| formula | symmetry | system | theory | remark | result |
|---|---|---|---|---|---|
| Y2IrTaO7 | #74 | - | r²SCAN | - | mass density 8.16 g/cm^3; E_hull (compound itself excluded from the hull) 93 meV/atom; cohesive energy 6.86 eV atom⁻¹ |
| D022 zirconium trialuminide | #139 | temperature: 1200 | PET-MAD, by classical dynamics at 300 K | - | linear thermal expansivity at 300 K by molecular dynamics using a universal machine-learned force field 11.4 ppm/°C |
| cubic Si (111) with a monoclinic In2Si2O7 (110) overlayer | - | - | r2SCAN+rVV10 with HSE06 band edges | - | valence band offset (In2Si2O7 relative to Si) -3.74 eV; conduction band offset (In2Si2O7 relative to Si) -0.0808 eV |
| hexagonal BN (0001) with an orthorhombic PdP2O6 (210) overlayer | - | - | r2SCAN+rVV10 with HSE06 band edges | - | valence band offset (PdP2O6 relative to BN) -1.52 eV; conduction band offset (PdP2O6 relative to BN) -3.08 eV |
| Be3Ga8GeSi2B2As16 | #81 | light: sun, lifetime: 1, gap: G0W0, bands: semilocal | G0W0 from r2SCAN, with r2SCAN's spin-orbit correction | - | theoretical energy gap of the cell's light-absorbing material 1.65 eV |
| Fm-3m Co2FeAl(100) on Pnnm CaCl2(010) | - | - | r2SCAN+rVV10 with HSE06 band edges | this method failed a lab check: a barrier's change between two metals on one substrate | barrier height ΦBn 2.74 eV; barrier height ΦBp 4.31 eV |
| In0.9375Ga0.0625As/AlAs0.5625Sb0.4375 heterostructure grown on InAs(001) | - | - | HSE06 with spin–orbit coupling | - | conduction band offset (AlAs0.5625Sb0.4375 relative to In0.9375Ga0.0625As) 1.01 eV; valence band offset (In0.9375Ga0.0625As relative to AlAs0.5625Sb0.4375) -0.000644 eV; theoretical band gap Eg of In0.9375Ga0.0625As 0.277 eV; theoretical band gap Eg of AlAs0.5625Sb0.4375 1.29 eV |
| V (110) deposited on LiTaO3 (10−10) (lithium niobate structure) | - | - | r2SCAN+rVV10 | this method failed a lab check: a work of adhesion's change between two substrates | work of separation (WoS) 2.27 J/m^2; min(W_sep, 2γ_metal) 2.27 J/m^2; Young contact angle θY 103 ° |